formula	case	theory	remark	result
*MoCl4 → *MoCl3 + *Cl on Mo(321) predosed with oxygen to 10.8 atoms nm⁻²	lateral cell area: 1.11 nm²	optB88-vdW//rev-vdW-DF2	the same calculation in rev-vdW-DF2 missed its lab check on clean surfaces' barriers; the layer rearranges into a higher form than its reference, and a lower one may exist	energy of the transition state relative to the gas-phase reactant -3.25 eV; energy of the transition state less that on the clean surface, both relative to the gas 2.58 eV
SiCl3CH3* → SiCl2CH3* + Cl* on the Si-terminated Mo5Si3(110) surface	-	RPBE//rev-vdW-DF2	-	energy of the transition state relative to the gas-phase reactant 1.15 eV
the reaction Co(Me-amd)2* → Co(CH3NC(CH3)NCH2)(Me-amd)* + H* on Co/Si-terminated CoSi(100) precovered with 5.1 CH3 per nm²	1.56 nm² cell, Me-amd: N,N'-dimethylacetamidinate	RPBE//rev-vdW-DF2	-	energy of the transition state relative to the gas-phase reactant 1.78 eV
CO2* → CO* + O* on Al/Co-terminated CoAl(110) with 6.6 CO/nm² preadsorbed	lateral cell area: 0.91 nm²	optB88-vdW//rev-vdW-DF2	the same calculation in rev-vdW-DF2 missed its lab check on clean surfaces' barriers; the layer rearranges into a higher form than its reference, and a lower one may exist; any barrier to entering the layer is left out	energy of the transition state relative to the gas-phase reactant -0.40 eV
the reaction CO* → C* + O* on Ni/Si-terminated NiSi(111) precovered with 8.6 CO per nm²	1.16 nm² cell	r²SCAN+rVV10//rev-vdW-DF2	the same calculation in rev-vdW-DF2 missed its lab check on clean surfaces' barriers; the barrier may be far too high, as the path may not begin at the reactant's lowest pose; the surface itself rearranges; the layer rearranges into a higher form than its reference, and a lower one may exist	energy of the transition state relative to the gas-phase reactant 0.98 eV; energy of the transition state less that on the clean surface, both relative to the gas 1.19 eV
reaction Ni(iPr-amd)2* → Ni(CH3CH(CH2)NC(CH3)NCH(CH3)CH3)(iPr-amd)* + H* on Al/Ni-terminated NiAl(110) precovered with 8.5 H per nm²	1.64 nm² cell, iPr-amd: N,N'-diisopropylacetamidinate	r²SCAN+rVV10//rev-vdW-DF2	the same calculation in rev-vdW-DF2 missed its lab check on clean surfaces' barriers; the barrier may be too low, as DFT didn't follow the whole path; any barrier to entering the layer is left out	energy of the transition state relative to the gas-phase reactant -0.46 eV
RhF6* → RhF5* + F* on Rh(111) precovered with 5.0 C2H5/nm²	lateral cell area: 1.01 nm²	RPBE//rev-vdW-DF2	any barrier to entering the layer is left out	energy of the transition state relative to the gas-phase reactant -1.48 eV
BH3* → BH2* + H* on Ru(10-15) with 2.4 nm⁻² of preadsorbed N,N'-dimethylacetamidinate	1.69 nm² cell, Me-amd: N,N'-dimethylacetamidinate	rev-vdW-DF2	this method missed its lab check on clean surfaces' barriers; any barrier to entering the layer is left out	energy of the transition state relative to the gas-phase reactant -2.61 eV
reaction NiCp(NO)* → Ni(cyclo[CCHCHCHCH])(NO)* + H* on Si-terminated NiSi2(111) precovered with 2.6 N(CH3)2 per nm²	lateral cell area: 1.15 nm²	RPBE//rev-vdW-DF2	the barrier may be too low, as DFT didn't follow the whole path	energy of the transition state relative to the gas-phase reactant 2.47 eV
dissociation of adsorbed SiHCl3 into SiHCl2* and Cl* on Si-terminated MoSi2(112) (tetragonal phase) bearing 8.1 CO per nm²	lateral cell area: 1.24 nm²	rev-vdW-DF2	this method missed its lab check on clean surfaces' barriers; the layer has a lower arrangement that the search missed; the barrier may be too high, as the path starts above the reactants' lowest state; the surface itself rearranges; counts from the reactant's rearranged layer; the top may be too high, as its layer is in a higher form than the reactant's; may include a further rebuilding of the surface; a lower path, on which other bonds change too, may exist	energy of the transition state relative to the gas-phase reactant 1.21 eV
bond scission in SiHI3* yielding SiI3* + H* on Si-terminated HfSi(210) (axes chosen so that b < c < a)	-	r²SCAN+rVV10//rev-vdW-DF2	the same calculation in rev-vdW-DF2 missed its lab check; it probably has a faster way to split; only an estimate, as no saddle converged; further bonds break past the saddle	energy of the transition state relative to the gas-phase reactant -1.51 eV
the reaction HF* → F* + H* on Si-terminated C54-TiSi2(111) precovered with 15.4 F per nm²	1.36 nm² cell	optB88-vdW//rev-vdW-DF2	the same calculation in rev-vdW-DF2 missed its lab check on clean surfaces' barriers; the layer has a lower arrangement that the search missed; the surface itself rearranges; counts from the reactant's rearranged layer; may include a further rebuilding of the surface	energy of the transition state relative to the gas-phase reactant 0.23 eV; energy of the transition state less that on the clean surface, both relative to the gas 0.17 eV
the reaction Ir(C2H4)2(acac)* → Ir(C2H4)2* + acac* on Ir(211) precovered with 7.7 NH per nm²	1.82 nm² cell, acac: acetylacetonate	RPBE//rev-vdW-DF2	the barrier may be far too high, as the path may not begin at the reactant's lowest pose; DFT didn't follow the whole path	energy of the transition state relative to the gas-phase reactant 2.80 eV
decomposition of adsorbed HI to H and I adatoms on Si-terminated tetragonal-phase WSi2(112) already carrying 14.5 O adatoms per square nanometer	lateral cell area: 1.24 nm²	rev-vdW-DF2	this method missed its lab check on clean surfaces' barriers; the layer has a lower arrangement that the search missed; the barrier may be too high, as the path starts above the reactants' lowest state; the surface itself rearranges; the layer rearranges into a higher form than its reference, and a lower one may exist; may include a further rebuilding of the surface	energy of the transition state relative to the gas-phase reactant 1.58 eV
the reaction Al(CH3)2Cl* → Al(CH3)Cl* + CH3* on Al-terminated γ-TiAl(110) precovered with 8.8 Cl per nm²	1.37 nm² cell	r²SCAN+rVV10//rev-vdW-DF2	the same calculation in rev-vdW-DF2 missed its lab check on clean surfaces' barriers; the layer has a lower arrangement that the search missed; the barrier may be far too high, as the path may not begin at the reactant's lowest pose; the saddle has no imaginary mode on a rigid slab; the surface itself rearranges; counts from the reactant's rearranged layer; the top may be too high, as its layer is in a higher form than the reactant's; the search may have missed a lower arrangement of the layer; may include a further rebuilding of the surface; the layer is metastable; the saddle is mainly another motion than the bond's breaking; the slab's lower magnetic state isn't used	energy of the transition state relative to the gas-phase reactant 1.16 eV
Ta(CH3)3Cl2_ad → Ta(CH3)2Cl2_ad + CH3_ad on Ta-precovered TaSi2(10-12) (Si-term., 17.7 Ta_ad/nm²)	lateral cell area: 1.53 nm²	r²SCAN+rVV10//rev-vdW-DF2	the same calculation in rev-vdW-DF2 missed its lab check on clean surfaces' barriers; the layer has a lower arrangement that the search missed; the surface itself rearranges; the saddle is mainly another motion than the bond's breaking	energy of the transition state relative to the gas-phase reactant -5.39 eV; energy of the transition state less that on the clean surface, both relative to the gas -4.45 eV
formation of Al(CH3)2* and Cl* from Al(CH3)2Cl* on the Al/Ir-terminated IrAl(110) slab at an initial coverage of 15.6 Ir* per nm²	lateral cell area: 1.02 nm²	RPBE//rev-vdW-DF2	the barrier may be far too high, as the path may not begin at the reactant's lowest pose	energy of the transition state relative to the gas-phase reactant -0.86 eV
H elimination from adsorbed Ti(CH3)Cl3 to adsorbed Ti(CH2)Cl3 on Al-terminated Al3Ti(110) already carrying 17.1 H/nm²	lateral cell area: 1.4 nm²	rev-vdW-DF2	this method missed its lab check on clean surfaces' barriers; the search may have missed a lower arrangement of the layer; a lower path may have been missed; any barrier to entering the layer is left out	energy of the transition state relative to the gas-phase reactant 0.17 eV
surface reaction CH3CH2CH3* → CH3CHCH3* + H* over θ-CuAl2(101) (Al/Cu termination)	-	RPBE//rev-vdW-DF2	-	energy of the transition state relative to the gas-phase reactant 1.90 eV
the reaction AlCpCl2* → AlCl2* + (Cp)* on Al/Ru-terminated RuAl(110)	-	RPBE//rev-vdW-DF2	-	energy of the transition state relative to the gas-phase reactant -1.17 eV
AlI3* → AlI2* + I* on the Al-terminated Al3Ta(110) surface with 8.6 CH3O/nm² preadsorbed	lateral cell area: 1.4 nm²	rev-vdW-DF2	this method missed its lab check on clean surfaces' barriers; the layer has a lower arrangement that the search missed; the surface itself rearranges; only an estimate, as no saddle converged	energy of the transition state relative to the gas-phase reactant 0.26 eV
elementary step Al(C2H5)3* → Al(C2H5)2* + C2H5* on RhAl(110) (Al/Rh termination) precovered with 9.9 F per nm²	lateral cell area: 1.01 nm²	optB88-vdW//rev-vdW-DF2	the same calculation in rev-vdW-DF2 missed its lab check on clean surfaces' barriers; the layer has a lower arrangement that the search missed; the surface itself rearranges; counts from the reactant's rearranged layer; the top may be too high, as its layer is in a higher form than the reactant's; the search may have missed a lower arrangement of the layer; may include a further rebuilding of the surface; any barrier to entering the layer is left out	energy of the transition state relative to the gas-phase reactant -2.36 eV
reaction SiH3N(CH3)2* → SiH2N(CH3)2* + H* on Si-terminated IrSi(011) (axes b < a < c) precovered with 3.8 PF3 per nm²	lateral cell area: 1.57 nm²	r²SCAN+rVV10//rev-vdW-DF2	the same calculation in rev-vdW-DF2 missed its lab check on clean surfaces' barriers; the layer rearranges into a higher form than its reference, and a lower one may exist; any barrier to entering the layer is left out	energy of the transition state relative to the gas-phase reactant -0.48 eV
the reaction Ru(CO)4* → Ru(CO)3* + CO* on Ru/Si-terminated CsCl-type RuSi(110) precovered with 4.1 CO per nm²	0.97 nm² cell	r²SCAN+rVV10//rev-vdW-DF2	the same calculation in rev-vdW-DF2 missed its lab check on clean surfaces' barriers; the barrier may be too high, as the path starts above the reactants' lowest state; the saddle has no imaginary mode on a rigid slab	energy of the transition state relative to the gas-phase reactant -3.24 eV